La₂Co₃ in Cmce was studied in r2SCAN, where its theoretical VBM–CBM gap equals 0.0 eV.
A sheet of CuSnO2 in P4mm (1 layer) was studied in PBE+D3(BJ), where its average nearest-neighbour interatomic distance equals 2.022 Å, its thickness between the outermost atoms equals 1.558 Å and its a-axis lattice constant equals 3.821 Å.